When the W_Hf-v_Hf associate in monoclinic hafnium oxide (charge -3, spin 1/2, about C1 symmetry, nucleus: Hf with 7 O at 2.04 to 2.23 Å, 3.44 Å from the atom with the most spin) is calculated with r²SCAN on HSE06 geometries, the spin density integrated over the atom's Voronoi cell is 0.007 electrons.